α-Al2O3 (R-3c), Ga on Al's site next to interstitial Cu, charge +3, spin 1, about C1 symmetry, nucleus: Cu with 6 O at 1.90 to 1.92 Å and 1 Al at 2.28 Å, part of the defect and with the most spin / PBEsol on HSE06 geometries (remark: transition-metal guests' couplings missed their lab check; much of the isotropic part may be the PAW potential's error; the orbital term is left out, and may be large) / ⁶³Cu isotropic hyperfine constant: -173 MHz
wurtzite ZnO (P63mc), Cu on Zn's site next to Na on Zn's site, charge 0, spin 1, about Cs symmetry, nucleus: Cu with 4 O at 1.84 to 1.93 Å, part of the defect and with the most spin / r2SCAN on HSE06 geometries (remark: transition-metal guests' couplings missed their lab check; much of the isotropic part may be the PAW potential's error; the orbital term is left out, and may be large) / ⁶³Cu isotropic hyperfine constant: -191 MHz
monoclinic HfO2 (P21/c), In on Hf's site next to interstitial Cu, charge -1, spin 1/2, about C1 symmetry, nucleus: Cu with 3 O at 1.96 to 2.27 Å, 1 In at 2.58 Å and 3 Hf at 2.58 to 2.76 Å, part of the defect and with the most spin / HSE06 (remark: transition-metal guests' couplings missed their lab check; this charge is never the stable one) / ⁶³Cu isotropic hyperfine constant: 2038 MHz / anisotropic part (A∥ − A_iso)/2 of the ⁶³Cu hyperfine interaction: 44.1 MHz